First-principles data

compound, case, method, remark, result
Si₄O₅N₂ in the amorphous state, "one CO molecule, passing through a ring of 8 Si, 3 N and 5 O at one periodic cell's bottleneck, centred 1.92 Å from the nearest atom of the undisturbed structure, closest contact 2.34 Å between C of the gas and O of the glass", r²SCAN+rVV10, "not checked against measurements; a learned potential made the glass; for the intact gas, which may also react with the glass", "E_a for permeation (highest transition state on the easiest route through the glass vs. the free gas) 0.98 eV; bottleneck energy of the easiest diffusion path through the glass, relative to the most stable site 1.14 eV; ZPE-corrected minus uncorrected permeation barrier 0.05 eV"
"silicon oxycarbide (amorphous, 9 at% C, 0 at% H, model formula Si₄₂C₁₀O₆₄)", "one NH3 molecule, passing through a ring of 9 Si, 2 C and 7 O at one periodic cell's bottleneck, centred 1.57 Å from the nearest atom of the undisturbed structure, closest contact 1.70 Å between H of the gas and O of the glass", r²SCAN on r²SCAN+rVV10 geometries, "not checked against measurements; the glass is a bond-switching model; for the intact gas, which may also react with the glass", "E_a for permeation (highest transition state on the easiest route through the glass vs. the free gas) 2.05 eV; bottleneck energy of the easiest diffusion path through the glass, relative to the most stable site 2.69 eV"
methyl-terminated OSG (SiCOH) with Me/Si ≈ 0.67 (Si₂₇C₁₈O₄₅H₅₄ cell), "one HF molecule, single-cell bottleneck, center-to-nearest-atom distance 2.43 Å in the pristine glass, closest gas–glass approach 2.20 Å between H and H", rev-vdW-DF2 on r²SCAN+rVV10 geometries, not checked against measurements; the glass is a bond-switching model; a lower path may be missing, "E_a for permeation (highest transition state on the easiest route through the glass vs. the free gas) -0.19 eV; bottleneck energy of the easiest diffusion path through the glass, relative to the most stable site 0.33 eV"
phosphosilicate glass (PSG) with P:Si = 1:8 (Si₃₂P₄O₇₄ model), one N2 molecule, r²SCAN+rVV10, not checked against measurements; the glass is a bond-switching model, "activation energy for permeation, from the gas phase to the top of the easiest path through the glass (median of 5 cells) 0.80 eV; gas permeation activation barrier with zero-point vibrational energy (free gas to the highest point on the easiest path through the amorphous matrix, median for 5 cells) 0.85 eV; migration barrier from the lowest-energy site to the highest saddle point on the most favorable path through the glass, median across 5 simulation cells 1.09 eV; ZPVE-corrected diffusion energy barrier (top of the easiest percolation path through the glass, lowest-energy site taken as zero, median over 5 cells) 1.12 eV"